Calculated properties

Within optB88-vdW//r2SCAN+rVV10, the reaction N-H* + AlEt3 → N-AlEt2* + C2H6 (AlEt3 = triethylaluminium) on NH2/NH-terminated amorphous Si3N4 (4.3 NH2/nm², 4.3 NH/nm²) (1.16 nm² supercell) (remark: not checked against measurements; its edge-sharing tetrahedra may be unusually reactive; one patch of a glass that a learned potential made; the slab has a lower form) is found to have an energy change of reaction from isolated reactants to adsorbed products of -2.00 eV, an E(separated products) − E(separated reactants) of -1.71 eV, a reaction energy from the separated reactants to the separated products, with the surface annealed of -2.43 eV and a product desorption energy of 0.29 eV.
the reaction Pt(CH3)(Cp)* → Pt(CH3)* + (Cp)* on Si-terminated PtSi(011) (axes b < a < c) was studied in r2SCAN+rVV10//rev-vdW-DF2 (remark: this method puts whole depositions too far uphill; the surface itself rearranges), where its surface reaction energy ΔE, each adsorbate in its own cell equals -0.32 eV.